Calculated properties

RuBaO4F (No. 2), (0 2 1)-oriented surface, terminated by O over O, O, O and BaRuF
functional: r2SCAN meta-GGA
work function: 5.5 eV

CuTmGe (No. 194), (10-10)-oriented surface, terminated by CuGe over 2 Tm
functional: r2SCAN meta-GGA
work function: 4.8 eV

Y6Co2Ga (Immm), (101) surface, ending in Ga over YCo
functional: r2SCAN meta-GGA
work function: 3.6 eV

Ni2Sc3Si4 (No. 62), (0 0 1)-oriented surface, terminated by Si over Ni (out of NiSi) and NiSi
functional: r2SCAN meta-GGA
work function: 4.6 eV

Ir2Bi2O7 (No. 227), (1 0 0)-oriented surface, terminated by a half-occupied layer of Bi2Ir2 over O
functional: r2SCAN meta-GGA
work function: 4.8 eV

HfGeS (No. 129), (0 0 1)-oriented surface, terminated by S over Hf
functional: r2SCAN meta-GGA
work function: 4.5 eV

LuPt2Si2 (P4/nmm), (001) surface, ending in Pt over 2 Si
functional: r2SCAN meta-GGA
work function: 4.8 eV

SnPd2 (No. 62), (1 0 0)-oriented surface, terminated by Pd over Pd and Sn
functional: r2SCAN meta-GGA
work function: 4.5 eV

CoAsS (No. 31), (0 1 0)-oriented surface, terminated by S over Co
functional: r2SCAN meta-GGA
work function: 5.2 eV

GaNiZr (No. 189), (0001)-oriented surface, terminated by Zr3Ni over Ni2Ga3
functional: r2SCAN meta-GGA
work function: 3.5 eV

Cr5Ge3 (No. 140), (1 0 1)-oriented surface, terminated by a half-occupied layer of Cr over Cr and Ge
functional: r2SCAN meta-GGA
work function: 4.2 eV

AlCu3 (No. 139), (0 0 1)-oriented surface, terminated by CuAl over 2 Cu
functional: r2SCAN meta-GGA
work function: 4.5 eV

Al3Zn5 (No. 65), (1 1 0)-oriented surface, terminated by a half-occupied layer of Zn over ZnAl
functional: r2SCAN meta-GGA
work function: 4.2 eV

Sc4SeS2 (No. 166), (10-17)-oriented surface, terminated by Sc over S
functional: r2SCAN meta-GGA
work function: 3.1 eV

chalcopyrite SnCdAs2, (1 0 1)-oriented surface, terminated by a half-occupied layer of Cd over As and Cd
functional: r2SCAN+rVV10
work function: 4.1 eV

stumpflite (PtSb), (10-11)-oriented surface, terminated by Sb over Pt
functional: r2SCAN meta-GGA
work function: 4.7 eV